Compound; Case; Theory; Remark; Result
amorphous SiO2 with 4.1 OH per nm²; "O atom (in CH3O3S; bonded to S, and to Si of the surface) of the adsorbed product of the step OH* + MeSO3H → O3SMe* + H2O, coverage 0.69 per nm²"; r2SCAN ΔSCF on r2SCAN+rVV10 geometries; "not checked against measurements; one small patch, and a learned potential made the glass; the surface is metastable, as it has a lower form; the product may have lower forms"; "O 1s binding energy shift relative to O bonded to S in gas-phase methanesulfonic acid 1.05 eV; initial-state part of the O 1s shift (relative to O bonded to S in gaseous MeSO3H) 2.08 eV; final-state (screening) part of the O 1s shift (relative to O bonded to S in gaseous MeSO3H) -1.03 eV"
polar Pca2_1 Hf₀.₅Zr₀.₅O₂(001) slab between the Ti faces of two TiN(111) electrodes shorted together; 8 cation planes thick, ordered alloy, rock-salt TiN strained to fit the film, abrupt single-domain model, polarization counted from cubic fluorite, polarized from bottom to top, with one O vacancy between cation planes 1 and 2 from the bottom, on a site that is threefold in the bulk, one per 79 Å², neutral cell; spin-polarized r2SCAN+rVV10 on geometries relaxed without spin; "not checked against measurements; the film became distorted at an interface"; energy of vacancy formation (uncorrected, O₂ reservoir at 0 K) 6.29 eV
isolated Y⁰–Ag⁰ atom pair; CM-frame energies, classical scattering off the repulsive wall of the lowest electronic state found; scalar-relativistic LDA; not checked against measurements; "σMT(E = 100 eV) 4.75 Å²; σMT(E = 300 eV) 3.07 Å²; σMT(E = 1000 eV) 1.77 Å²; σMT(E = 3000 eV) 0.939 Å²"
aqueous reaction H2O + H12Si6 (SMILES [SiH2]1[SiH2][SiH2][SiH2][SiH2][SiH2]1) → SiH2(OH)(SiH2SiH2SiH2SiH2SiH3); purely implicit solvation in pure water, undissociated molecules at 1 M; ωB97M-V/C-PCM//B3LYP-D4; checked against only a few measurements; ΔG of reaction (25 °C) -41.5 kJ mol⁻¹
the reaction Al(Me-amd)I* → AlI* + Me-amd* on Al/Co-terminated CoAl(110); Me-amd: N,N'-dimethylacetamidinate; rev-vdW-DF2; the barrier may be far too high, as the path may not begin at the reactant's lowest pose; "Al-N bond length in the transition state (breaking bond) 2.70 angstrom; ν_imag of the transition state (magnitude, slab frozen) 53 cm-1; net Bader charge on the adsorbate in the activated complex 0.01 e; ZPE correction to Ea,fwd 0.01 eV"
bare a-InGaZnO₄ surface; "surface Zn atom (bonded to 3 O, and to N of the adsorbate; 1.5 Å below the adsorbate-free surface's top heavy atom; one of 2 alike) beside intact adsorbed SiMe2(NMe2)2, surface coverage 0.86 nm⁻²"; HSE06 ΔSCF on r2SCAN+rVV10 geometries; "its lab check passed, but had no case like this; one small patch, and a learned potential made the glass; its calibration, in a metal, may not carry over"; Zn 2p3/2 XPS peak position on a binding-energy scale zeroed at the adsorbate-free surface's vacuum level and calibrated with one measured line 1027.62 eV
P21/c HfO₂ with 12.5% of the cations replaced by Al and 12.5% by Nb; no applied stress, one SQS realization with cell contents Hf₂₄Al₄Nb₄O₆₄; r2SCAN+rVV10; -; "average Bader charge of Al 2.60 e; average Bader charge of Hf 2.72 e; average Bader charge of Nb 2.88 e; average Bader charge of O -1.36 e"
bare Ru(0001); Cl atom (bonded to Al) of intact adsorbed AlCl3, coverage 0.99 per nm²; r2SCAN on r2SCAN+rVV10 geometries; at best metastable, as a reacted form is lower; "net Bader charge of the chlorine atom in the ground state -0.80 e; Bader charge of Cl with the core hole (hole charge included) -0.04 e; change in adsorbate Bader electron population from the ground state to the core-hole state (overestimates electron transfer) 0.57"
dissociative electron capture by gaseous LaCl₂Br to give LaCl₂⁻ and atomic bromine; -; B2GP-PLYP-D3(BJ)//ωB97X-D3(BJ); not checked against measurements; thermodynamic threshold energy at 0 K 3.39 eV
amorphous Si3N4 with 4.3 NH2 and 4.3 NH per nm²; "reaction N-H* + HfCl4 → N-HfCl3* + HCl at a full inhibitor layer of hexafluoroacetylacetone (enol) (bound by Hhfac + NH2* → C5HO2F6* + NH3; 1.7 per nm²), less one molecule per cell,, 1.16 nm² cell"; HSE06-D3(BJ)//r2SCAN+rVV10; "not checked against measurements; an unconfirmed saddle; its edge-sharing tetrahedra may be unusually reactive; one patch of a glass that a learned potential made; the slab has a lower form"; "transition-state level, with the zero of energy at the separated reactants -0.77 eV; energy barrier with respect to the adsorbed state 1.30 eV; change in transition-state energy on inhibition, inhibited minus uninhibited, most favourable site on each surface 0.73 eV"
(Ca, Ta)-codoped w-AlN with Ca on 33.3% and Ta on 16.7% of cation sites; no applied stress, one SQS realization with cell contents Al₂₄Ca₁₆Ta₈N₄₈; r2SCAN+rVV10; -; "unit-cell volume per cation site 25.88 Å³; ratio of the c to the a lattice parameter 1.491; mean internal coordinate u 0.3973"
[In(H₂PO₄)(H₂O)₅]2+ cation in aqueous media; "octahedral, singlet, ligand bound by 1 phosphoryl O, protonated at phosphoryl O ×2; ligand, in any protonation state: phosphate"; ωB97M-V/SMD//B3LYP-D4 with no outer waters; -; "HOMO level -11.236 eV; LUMO level (possibly a diffuse orbital) -0.101 eV; gas-to-solution transfer energy (continuum solvent model) -1019.2 kJ mol⁻¹; dipole moment in the center-of-mass frame 20.95 D"
the asymmetric 43.1° grain boundary (3 -15 5)/(13 -9 3) (Σ37) in fcc Rh; -; r2SCAN + Landauer transport; this method missed its lab check; "specific resistance (resistance × area) 0.416 fΩ m²; 1 − T̄ for electrons incident from the (3 -15 5) grain (T̄ = mean transmission probability) 49.8 %; 1 − T̄ for electrons incident from the (13 -9 3) grain (T̄ = mean transmission probability) 48.9 %; specific Landauer conductance (per unit area) 1.188 ×10¹⁵ S/m²"
gas-phase dissociative electron attachment e⁻ + SiH3Me → SiH2Me⁻ + H; -; B2GP-PLYP-D3(BJ)//ωB97X-D3(BJ); not checked against measurements; thermodynamic threshold energy at 0 K 2.86 eV
alumina; Al primary knock-on atom (PKA), structure: corundum, PKA coordination: 6 O, cell: 190 atoms, temperature: 0 K, recoil angle to a bond axis: ~3° (toward that neighbor), angle from head-on to a bonded neighbor: 3°, angle to c axis: 115°, impact parameter: 0.1 Å (O atom 1.9 Å ahead); r2SCAN molecular dynamics; this method missed its lab check in oxides; "minimum recoil energy to leave any persistent lattice defect 37.4 eV; displacement threshold Td for generating any Frenkel pair 37.4 eV"
SiHF₃ on the (211) surface of iridium; -; detailed balance with unit sticking on r2SCAN+rVV10//rev-vdW-DF2; the same calculation in rev-vdW-DF2 missed its lab check on binding energies; "log10 k_des (s⁻¹) at 200 °C 11.4; log10 k_des (s⁻¹) at 300 °C 11.9; log10 k_des (s⁻¹) at 400 °C 12.3"